Computed values

We ran rVV10 on Cu2TiSnO6 (Pmm2, orthorhombic) (remark: not the ground state) and found that its wavenumber of the lowest-lying optical phonon at the Brillouin zone centre (negative if imaginary) is -70.24 cm-1.